DFT results

Crystal	Symmetry	System	Theory	Result
Al7BN8	Cm	H on N's site, an ordered alloy, on the 2a site with 1 B + 3 Al neighbours at a mean 1.83 Å	r2SCAN	distance from the H atom to its nearest neighbour, B (charge 0) 1.21 Å; displacement of the H atom from the lattice site (charge 0) 0.73 Å; distance from the H atom to its nearest neighbour, B (charge -1) 1.21 Å; displacement of the H atom from the lattice site (charge -1) 0.75 Å; distance from the H atom to its nearest neighbour, B (charge -2) 1.21 Å; displacement of the H atom from the lattice site (charge -2) 0.78 Å
B4C	Cm	interstitial H	HSE06	distance from the H atom to its nearest neighbour, B (charge +1) 1.24 Å; distance from the H atom to its nearest neighbour, B (charge -1) 1.15 Å
h-BN	#194	H at the N position (H_N)	r2SCAN+rVV10	distance from the H atom to its nearest neighbour, B (charge +2) 1.43 Å; displacement of the H atom from the lattice site (charge +2) 0.24 Å; distance from the H atom to its nearest neighbour, B (charge 0) 1.19 Å; displacement of the H atom from the lattice site (charge 0) 1.46 Å; distance from the H atom to its nearest neighbour, B (charge -1) 1.18 Å; displacement of the H atom from the lattice site (charge -1) 1.54 Å